First-principles data

With the study of adsorption in BEEF-vdW (on RPBE's structures), we obtain for a (001)-oriented Co2Ir surface (No. 63) (slab: large) a BEEF-vdW ensemble uncertainty in the H adsorption energy of 0.08 eV.

Calculations on HfSn2O6 (No. 58) with DFT-r2SCAN yield a mass per unit volume of 7.70 g cm⁻³, a formation energy ΔEcp relative to the most competing phases of 17 meV atom⁻¹ and an E_coh of 5.82 eV atom⁻¹.

Calculations on Magnéli phase V5O9 with r2SCAN+rVV10 yield a mass per unit volume of 4.78 g cm⁻³, a formation energy ΔEcp relative to the most competing phases of -1 meV atom⁻¹ and an E_coh of 6.31 eV atom⁻¹.

Calculations on a (111)-oriented YPt3P surface (No. 99) with DFT-r2SCAN (remark: on the Pt side of (111), S next to Pt and Y, H to Pt) yield a DFT-r2SCAN energy of side-by-side H2S dissociation products of -1.47 eV.

Calculations on the (51-1) surface of YCu2Ga3 (C2/m) with r2SCAN+rVV10 yield a surface energy of 1.47 J m-2.

With DFT-r2SCAN, we obtain for RbNa2NbO4 (No. 121) a STH level depth of 1.44 eV, an EST(h⁺) of 0.58 eV and a STH level depth on oxygen of 1.44 eV.

Calculations on a (001)-oriented Zr3Tc2Ag surface (No. 123) with BEEF-vdW, on RPBE's structures yield an O adsorption energy (BEEF-vdW) of -2.60 eV.

With DFT-r2SCAN, we obtain for a (21-30)-oriented Mo2Fe3Si surface (No. 194) a surface energy of 2.81 J m-2.

With DFT-r2SCAN, we obtain for the (010) surface of Sr3Zn2Ga (C2/c) a workfunction of 2.29 eV.

With r2SCAN+rVV10, we obtain for monoclinic gallium(III) sulfide (No. 9) a mass per unit volume of 3.65 g cm⁻³, a formation energy ΔEcp relative to the most competing phases of -36 meV atom⁻¹ and an E_coh of 3.87 eV atom⁻¹. When it is measured, the density is 3.7 g/cm³ and the cohesive energy is 3.92 eV per atom (heats of formation).

With r2SCAN+U, we obtain for Al2WO6 (P42/mnm) a cell volume per atom of 9.6 Å^3/atom.

Calculations on VNi4Pt4 (I4/mmm) with DFT-r2SCAN yield an elongation ratio of the Wulff shape of 1.13, a degree of flatness of the equilibrium particle shape of 1, a surface area fraction of the dominant form on the equilibrium crystal shape of 44 %, a mean surface energy of the equilibrium morphology of 2.055 J m-2, an energy of formation of a 5 nm nanocrystal of -0.073 eV atom⁻¹ and a Wulff crystal sphericity of 0.94.